Calculated properties

Compound; Symmetry; Case; Method; Remark; Result
NbTaC2; P4/mmm; -; SevenNet-l3i5 (machine-learned potential); -; "isotropic shear modulus μ (Hill approximation) 162.3 GPa; E_VRH 414.5 GPa; C11 513.5 GPa; C12 276.7 GPa; C13 136.2 GPa; C33 663.6 GPa"
Sc3InN4; Pmm2, #25; -; DFT-r2SCAN; doubtful; mh* (harmonic average over directions) 0.751 m_e
Ni2Pt7Co3Fe2; P4mm, #99; -; PW91; -; net magnetization 1.06 μ_B/atom
HfNb3O8; Cmmm; -0.8% uniaxial strain along [100]; DFT-PBEsol; -; "lattice parameter a 6.771 Å; lattice constant b 6.887 Å; cell length c 6.086 Å; mass density 6.848 g cm⁻³; mean nearest-neighbour distance 2.031 Å; shortest Nb–X distance (X in the first shell) 2.013 Å"
Ti2CaBaO6; P4/mmm, #123; -; DFT-PBEsol; -; E_form -3.21 eV atom⁻¹
PbHgSTe; R3m, #160; -; DFT-PBEsol; -; softest optical mode frequency at q = 0 (negative if unstable) 53.48 cm^-1
Al2AsSb; R3m; at 2 GPa; HSE06@PBE; -; calculated E_gap 1.22 eV
AlMg; P4/mmm, #123; -; PET-MAD-S 1.6 (machine-learned potential); -; softest optical mode frequency at q = 0 (negative if unstable) 210.7 cm^-1